{"formula": "4H-SiC", "case": "defect pair of S incorporated on the C sublattice and a C interstitial, 4H polytype, charge +1, spin 1/2, on the hexagonal site of C, about C1 symmetry, nucleus: C with 4 Si at 1.86 to 1.89 Å, 2.69 Å from the atom with the most spin", "xc": "HSE06 hybrid DFT", "smallest-magnitude principal value of the ¹³C hyperfine tensor [MHz]": 22.6, "intermediate-magnitude principal value of the ¹³C hyperfine tensor [MHz]": 22.9, "¹³C hyperfine tensor eigenvalue with the largest absolute value [MHz]": 31.6, "part of the ¹³C hyperfine constant a_iso due to core-electron spin polarization [MHz]": -2.27}
{"formula": "cubic diamond (C)", "case": "defect pair of a substitutional Ge dopant and a substitutional Mg dopant, charge +1, spin 1/2, about Cs symmetry, nucleus: C with 3 C at 1.47 to 1.60 Å and 1 Mg at 1.86 Å, with the most spin", "xc": "HSE06 hybrid DFT", "smallest-magnitude principal value of the ¹³C hyperfine tensor [MHz]": 24.8, "intermediate-magnitude principal value of the ¹³C hyperfine tensor [MHz]": 25.4, "¹³C hyperfine tensor eigenvalue with the largest absolute value [MHz]": 153, "part of the ¹³C hyperfine constant a_iso due to core-electron spin polarization [MHz]": -50.3}